Simulation summary

| crystal | space group | case | functional | remark | conduction band minimum below the vacuum level [eV] |
|---|---|---|---|---|---|
| monoclinic Al2B2As3Sb | Cm | (010) slab, 9.3 Å thin film | PBEsol | - | 4.47 |
| PbTe | - | (010) film, about 8 Å thick | LDA | - | 4.36 |
| AgP2BiSe6 | - | sheet | LDA | doubtful | 4.64 |
| orthorhombic YScInN3 | Imm2 | (010) slab, 9.4 Å thin film | LDA | - | 3.05 |
| monoclinic ordered WS0.5Se1.5 | C2/m | 2D form, 2 layers thick | LDA | - | 4.27 |
| orthorhombic ordered Sn0.5Si0.5O2 | Pmn21 | (100) slab, 5.9 Å thin film | PBEsol | - | 6.15 |
| cubic CaSO4 | F-43m | (110) slab, 6.0 Å thin film | PBEsol | - | 2.18 |
| In2Al3As4Sb | R3m | (11-20) surface, 4.2 Å film | PBEsol | - | 3.74 |